Calculated properties

| crystal | case | method | remark | result |
|---|---|---|---|---|
| clean (100)-oriented TiN surface | reaction RuO4 → RuO3* + O* at a full inhibitor layer of 1-octanethiol (bound by OctSH → C8H17S* + ½ H2; 5.6 per nm²), less one molecule per cell,, 1.78 nm² periodic slab, gas held at 10 Pa | transition-state theory on rev-vdW-DF2//r²SCAN+rVV10 | not checked against measurements; from a constrained structure, not a true saddle; the reference layer relaxed to a lower form; with estimated vibrations | Arrhenius parameter Ea for the rate constant from the adsorbed state at 250 °C 1.20 eV; common logarithm of the forward reaction rate coefficient (per second, from the adsorbed state) at 250 °C 1.7; base-10 logarithm of the reverse rate coefficient in s⁻¹ at 250 °C 8.1; log10 of the one-way (forward) rate per site in s⁻¹ at 250 °C, with no reverse reaction 1.7 |
| bare Cu(111) | reaction Ru(EtCp)(NC4H4) → C11H12NRu* + H* (by C-H scission; Ru(EtCp)(NC4H4) = (ethylcyclopentadienyl)(pyrrolyl)ruthenium) at a full inhibitor layer of aniline (bound by aniline → C6H6N* + ½ H2; 5.4 per nm²), less one molecule per cell,, 1.48 nm² cell, gas at 10 Pa | transition-state theory on rev-vdW-DF2//r²SCAN+rVV10 | not checked against measurements; assumes that the H is carried off; the top may be a constrained point on the way into the layer; with estimated vibrations | log10 of the net rate per site in s⁻¹ at 150 °C, for this reaction in the absence of competing ones -22.7; log10 of the net rate per site in s⁻¹ at 250 °C, for this reaction in the absence of competing ones -18.5; log10 of the net rate per site in s⁻¹ at 350 °C, for this reaction in the absence of competing ones -15.6 |
| Ru(10-10) (clean surface) | reaction HfCl4 → HfCl3* + Cl* at a full inhibitor layer of aniline (bound by aniline → C6H6N* + ½ H2; 3.3 per nm²), less one molecule per cell,, 0.92 nm² periodic slab, gas held at 10 Pa | transition-state theory on rev-vdW-DF2//r²SCAN+rVV10 | not checked against measurements; its electronic state is in doubt; r2SCAN+rVV10's magnetism here may be an artefact; the product can fall back, so it assumes a further step that takes 1 s; with estimated vibrations | log10 of the net rate per site in s⁻¹ at 150 °C, for this reaction in the absence of competing ones 4.1; log10 of the net rate per site in s⁻¹ at 250 °C, for this reaction in the absence of competing ones 3.4; log10 of the net rate per site in s⁻¹ at 350 °C, for this reaction in the absence of competing ones 0.9 |
| Cl-terminated α-cristobalite SiO2(101) (4.9 Cl/nm²) | reaction Cl* + MoOCl4 → MoOCl5* (bound by one of its O in the place of that Cl), 1.63 nm² periodic slab, gas held at 10 Pa | transition-state theory on optB88-vdW//r²SCAN+rVV10 | r2SCAN+rVV10 missed its lab check on sticking probabilities; with estimated vibrations | Arrhenius parameter Ea for the rate constant from the adsorbed state at 250 °C 1.34 eV; common logarithm of the forward reaction rate coefficient (per second, from the adsorbed state) at 250 °C -1.5; base-10 logarithm of the reverse rate coefficient in s⁻¹ at 250 °C 1.4; log10 of the one-way (forward) rate per site in s⁻¹ at 250 °C, with no reverse reaction -9.4 |
| OH-terminated amorphous HfO2 (6.7 OH nm⁻²) | reaction O-H* + ZrCl4 → O-ZrCl3* + HCl at a full inhibitor layer of aniline (bound by aniline + OH* → C6H6N* + H2O; 4.2 per nm²), less one molecule per cell,, 1.19 nm² periodic slab, gas held at 10 Pa | transition-state theory on ωB97M-V//r²SCAN+rVV10 | not checked against measurements; one patch of a glass that a learned potential made; with estimated vibrations | log10 of the net rate per site in s⁻¹ at 150 °C, for this reaction in the absence of competing ones -2.3; log10 of the net rate per site in s⁻¹ at 250 °C, for this reaction in the absence of competing ones 0.6; log10 of the net rate per site in s⁻¹ at 350 °C, for this reaction in the absence of competing ones 2.6 |
| W(110) (clean surface) | tetrakis(dimethylamido)hafnium adsorbed on a full inhibitor layer of phenylphosphonic acid (bound by PhPO3H2 → PC6H6O3* + ½ H2; 2.0 per nm²), 1.48 nm² of surface per supercell | optB88-vdW//r²SCAN+rVV10 | not checked against measurements | ΔE_ads for the molecularly adsorbed state (negative = stable) -1.12 eV |